[r²SCAN+rVV10] LaP [P63/mmc]: average Bader volume of La = 23.1 Å3, average Bader volume of P = 31.5 Å3
[r²SCAN] Fr2Th(AsO4)2 [I41/amd]: average Bader volume of Fr = 39.3 Å3, average Bader volume of Th = 17.5 Å3, average Bader volume of As = 8.1 Å3, average Bader volume of O = 16.9 Å3
[r²SCAN] cubic GeMn2Rh [F-43m]: average Bader volume of Mn = 11.4 Å3, average Bader volume of Rh = 17.6 Å3, average Bader volume of Ge = 15.5 Å3
[r²SCAN] hexagonal PTeZr2 [P63/mmc]: average Bader volume of Zr = 14.8 Å3, average Bader volume of P = 23.9 Å3, average Bader volume of Te = 32.9 Å3
[r²SCAN] orthorhombic B4TiW [Immm]: average Bader volume of Ti = 8.1 Å3, average Bader volume of W = 12.2 Å3, average Bader volume of B = 7.8 Å3
[r²SCAN] monoclinic Au7Mg3 [C2/m]: average Bader volume of Mg = 5.6 Å3, average Bader volume of Au = 22.4 Å3
[r²SCAN+rVV10] monoclinic C5H6N4O4 [P21/c]: average Bader volume of C = 10.2 Å3, average Bader volume of H = 5.0 Å3, average Bader volume of O = 15.7 Å3, average Bader volume of N = 9.2 Å3
[r²SCAN] Pt2Ag3 [Pm]: average Bader volume of Pt = 17.6 Å3, average Bader volume of Ag = 15.5 Å3